First-principles data

formula & symmetry & case & functional & remark & density of states within about 0.2 eV of the Fermi level [states/eV per atom] \\
\hline
Mg$_5$Rh$_6$Cu intermetallic & Immm & (0 0 1) surface, 19.4 Å film & r²SCAN & - & 0.864 \\
zirconium aluminum silicide (ZrAl$_2$Si) & I4/mmm & (1 0 0) surface, 5.7 Å film & PBEsol & doubtful & 0.555 \\